[r²SCAN on r²SCAN+rVV10 geometries] HfO2(-111) (monoclinic, hydroxylated, 2.3 terminal OH nm⁻² + 2.3 bridging OH nm⁻²), surface Hf atom (bonded to 6 O, and to O of the adsorbate; 1.8 Å below the adsorbate-free surface's top heavy atom) beside intact adsorbed HCOOH, surface coverage 0.76 nm⁻² (remark: at best metastable, as a reacted form is lower): Bader atomic charge q(Hf) in the electronic ground state = 2.68 e, final-state partial charge on Hf from Bader analysis, including the charge of the core hole = 2.83 e